Computed values

Compound & Symmetry & System & Method & Remark & Result \\
\hline
Sn2Au3Ca2 & C2/m, monoclinic & Ca_Au^{×} (3-fold site), 42-atom cell & HSE06 & - & D(E) averaged from about 0.4 eV below to about 0.4 eV above EF 0.274 states/eV per atom \\
Fe3Co3Ni2 & Fmmm & - & r²SCAN & - & D(E) averaged from about 0.4 eV below to about 0.4 eV above EF 0.727 states/eV per atom; electron spin polarization in an energy window around EF -68.51 %; largest local spin magnetic moment μ_spin 3.039 Bohr magnetons \\
BaPb2C2O6F2 & R-3m & Cu substituting for Pb, 1 in 8 & r2SCAN+rVV10 & doubtful: it includes the strain energy of another functional's geometry & substitution energy E_sub 2.99 eV \\
IrNiKCl6 & P312, trigonal & Cu_i^{×}, 27-atom cell & PBEsol & - & maximum host-atom displacement Δr_max 0.237 Å \\
ReMg7C12 & Cm, monoclinic & far pair & MS1 & doubtful: the moment doesn't fit the electron count, so bands are partly filled on this k-mesh & total spin moment ms of the cell 1.334 Bohr magnetons; largest local spin magnetic moment μ_spin 0.552 Bohr magnetons \\
AgLa2Si2 & C2/m, monoclinic & (010) facet, 8.9 Å film & PBEsol & - & surface energy σ 1.31 J m-2 \\
CuLaCaTe3 & P21/m, monoclinic & - & HSE06 & - & cell volume per atom 32.0 A^3/atom \\
Mo2Nb6Ta & C2/m, monoclinic & (100) facet, 4.9 Å film & PBEsol & - & computed VBM–CBM gap 0.00 eV \\
Ni5Co3 & Cmmm, orthorhombic & - & r²SCAN & - & ΔHf -0.01 eV per atom \\
Pd4PtCu3Fe & Fmm2, orthorhombic & - & r²SCAN & - & ΔHf -0.15 eV per atom \\
NbZr3N3 & Cmcm, orthorhombic & - & BEEF-vdW & - & D(E) averaged from about 0.4 eV below to about 0.4 eV above EF 0.476 states/eV per atom \\
Al4Rh3 & R-3m, rhombohedral & - & SevenNet-l3i5 (machine-learned potential) & - & cell volume per atom 15.0 A^3/atom \\